MgNa₂SnTe₄ (P2/m, No. 10) was studied in PET-OMAD-S (machine-learned potential), where its bulk modulus equals 31 GPa.

Within MACE-MPA-0 (machine-learned potential), ordered Mg₀.₄Zn₀.₆Se (I4/mmm, No. 139) is found to have a bulk modulus of 67 GPa.

Within PBEsol, O₄ScW (Cmmm, No. 65) is found to have a bulk modulus of 214 GPa.

Ga₂W (Cmcm, No. 63) was studied in PBEsol, where its bulk modulus equals 179 GPa.

Ca₂In₂O₅ (I-42m, No. 121) was studied in PBEsol, where its bulk modulus equals 110 GPa.

Within HSE06, As₂LiTi₆ (P-62m, No. 189) is found to have a bulk modulus of 135 GPa.

Within PBEsol, Ba₂O₈SrV₂ (R-3m, No. 166) is found to have a bulk modulus of 82 GPa.

Within PET-OMAD-S (machine-learned potential), Pt₄SiSn₃Ti₄ (Amm2, No. 38) is found to have a bulk modulus of 148 GPa.

AgCdZr (P6₃/mmc, No. 194) was studied in PBEsol, where its bulk modulus equals 109 GPa.

GeN₄SnZn₂ (Pc, No. 7) was studied in PBEsol, where its bulk modulus equals 162 GPa.

RbTlSe (R3m) was studied in LDA, where its bulk modulus equals 21 GPa.

B₂NP (Pmc2₁, No. 26) was studied in PBEsol, where its bulk modulus equals 236 GPa.

Within PET-OMAD-S (machine-learned potential), Ir₃PbSn₂ (R32, No. 155) is found to have a bulk modulus of 154 GPa.

In₂OTi₆ (P4/mmm, No. 123) was studied in PBEsol, where its bulk modulus equals 135 GPa.

AsBaGeRh₂ (I4mm, No. 107) was studied in PBEsol, where its bulk modulus equals 79 GPa.

Within BEEF-vdW, MgNi₂Ta (Fm-3m, No. 225) is found to have a bulk modulus of 152 GPa.

Within PET-OMAD-S (machine-learned potential), As₂Cd (Pna2₁, No. 33) is found to have a bulk modulus of 47 GPa.

Within SevenNet-0 (machine-learned potential), Sc2Ru3Pt (R-3m) is found to have a bulk modulus of 185 GPa.

AsCuNi (P4/nmm, No. 129) was studied in SevenNet-l3i5 (machine-learned potential) (remark: doubtful: it relaxed to a cell whose proportions differ from the given one's by over 8%), where its bulk modulus equals 133 GPa.

CaTe₂ (I4/mcm, No. 140) was studied in PET-OMAD-S (machine-learned potential), where its bulk modulus equals 39 GPa.

NbO₄Y (Cmmm, No. 65) was studied in SevenNet-l3i5+D3(BJ) (machine-learned potential), where its bulk modulus equals 174 GPa.

Within PBEsol+U, Co₄P₄SSe₃ (R3, No. 146) is found to have a bulk modulus of 154 GPa.

MgPt₄Y (F-43m, No. 216) was studied in HSE06, where its bulk modulus equals 176 GPa.

AuC₂SnTi₄ (P-6m2, No. 187) was studied in PET-OMAD-S (machine-learned potential), where its bulk modulus equals 146 GPa.